{"compound": "(101) surface of α-cristobalite SiO₂ with 4.9 Q³ silanols per nm²", "system": "reaction O-SiH2Me* + H2O → O-SiHMe(OH)* + H2 (co-reactant's ligand exchange; following O-H* + SiH3Me → O-SiH2Me* + H2; the grafted Si is bonded to one O of the surface), in-plane supercell area of 1.63 nm²", "method": "r2SCAN+rVV10", "remark": "not checked against measurements", "reactant adsorption energy (negative if bound) [eV]": -0.71, "ΔE from infinitely separated reactants to infinitely separated products [eV]": -1.46, "ΔE (separated reactants → adsorbed products, before desorption) [eV]": -1.53, "energy of desorption of the volatile reaction product [eV]": 0.07}
{"compound": "Si(110) with H termination away from the reaction site", "system": "reaction AsH3(g) → AsH2* + H* (dissociative adsorption) at two top atoms that face each other across a trough (bare Si and bare Si), A = 1.25 nm² per surface cell", "method": "HSE06-D3(BJ)//r2SCAN+rVV10", "remark": "not checked against measurements", "adsorption energy before reaction (negative if bound) [eV]": -0.37, "overall reaction energy, from the separated reactants to the product [eV]": -2.81}
{"compound": "amorphous Si₃N₄ with F and NH surface densities of 4.3 and 4.3 nm⁻², respectively", "system": "etch step (*N)2SiF2 + H(g) → (*N)SiHF2 + *N• (H• breaking the Si-N back bond, from the Si side; once the site has reacted with 1 HF), site with one Si having initial d(Si–F) = 1.58, 1.58 Å and d(Si–N) = 1.72, 1.74 Å, breaking the 1.74 Å bond, cell area 1.16 nm²", "method": "HSE06-D3(BJ)//r2SCAN+rVV10", "remark": "not checked against measurements; one patch of a glass that a learned potential made; one site of one small amorphous model; the surface is metastable, as it has a lower form", "reactant adsorption energy (negative if bound) [eV]": -0.03}
{"compound": "Ge(110) with H termination away from the reaction site", "system": "reaction GeH3SiH3(g) → GeH3* + SiH3* (dissociative adsorption) at two bonded surface atoms (bare Ge and bare Ge), A = 1.36 nm² per surface cell", "method": "rev-vdW-DF2//r2SCAN+rVV10", "remark": "not checked against measurements", "adsorption energy before reaction (negative if bound) [eV]": -0.38, "ΔE_rxn from the separated reactants to the product, at the most favourable site found [eV]": -1.57}
{"compound": "unpassivated monoclinic HfO₂(-111) surface", "system": "reaction Ti(OiPr)4 → Ti(OiPr)3* + OiPr* (dissociative adsorption), A = 1.31 nm² per surface cell", "method": "rev-vdW-DF2//r2SCAN+rVV10", "remark": "not checked against measurements", "adsorption energy before reaction (negative if bound) [eV]": -3.31, "overall reaction energy, from the separated reactants to the product [eV]": -3.22, "ΔE_rxn from the separated reactants to the product, at the most favourable site found [eV]": -3.26}
{"compound": "hydroxylated monoclinic ZrO₂(001), with 7.5 bridging OH per nm²", "system": "reaction O-H* + TaCl5 → O-TaCl4* + HCl (first ligand exchange), in-plane supercell area of 1.07 nm²", "method": "rev-vdW-DF2//r2SCAN+rVV10", "remark": "not checked against measurements", "reactant adsorption energy (negative if bound) [eV]": -1.96, "ΔE from infinitely separated reactants to infinitely separated products [eV]": -0.70, "overall reaction energy at the most favourable site found (isolated reactants → isolated products) [eV]": -1.73, "ΔE (separated reactants → adsorbed products, before desorption) [eV]": -1.02, "energy of desorption of the volatile reaction product [eV]": 0.32}
{"compound": "2×2 Al adatom structure of clean AlN(0001)", "system": "reaction N2H4(g) → NH2* + NH2* (dissociative adsorption; NH2 goes to the Al adatom and NH2 to the Al rest atom) at an adatom and the nearest rest atom (bare Al and bare Al), A = 1.00 nm² per surface cell", "method": "r2SCAN+rVV10", "remark": "not checked against measurements; an electron probably moves on adsorption; the surface has already gained unpaired spins", "adsorption energy before reaction (negative if bound) [eV]": -2.10}
{"compound": "(0001) surface of fluorinated α-Al₂O₃, 15.3 F atoms/nm²", "system": "ligand transfer F* + CH3COCl → Cl* + CH3COF, which hands Cl to a top Al atom (originally bonded to 3 O and 3 F), surface area of 1.37 nm² per cell", "method": "r2SCAN+rVV10", "remark": "not checked against measurements", "adsorption energy before reaction (negative if bound) [eV]": -0.29, "ΔE_rxn (separated reactants → separated products, lowest-energy surface configuration found) [eV]": 0.98}